Q: What does DFT (r2SCAN) give for a freestanding 1.52-nm-diameter nanowire oriented along the [100] direction of OsSi [Pm-3m, No. 221] (42 atoms per unit cell, composition Os21Si21)?
A: The mean change in bond length on relaxing from the ideal cut is -0.8 % and the largest distance between nuclei across the wire is 14.6 Å.

Task: estimate the hybrid DFT (HSE06) result for Fe on Ge's site in diamond-cubic Ge [Fd-3m] (at the measured lattice, charge -2, spin 2, about D2d symmetry, nucleus: Ge with 4 Ge at 2.44 to 2.46 Å, 3.97 Å from the atom with the most spin, mean of 8 alike) (remark: the isotropic part lacks core polarization).
Answer: isotropic ⁷³Ge hyperfine coupling a -3.45 MHz and axial ⁷³Ge hyperfine coupling b (A∥ = a + 2b) -0.19 MHz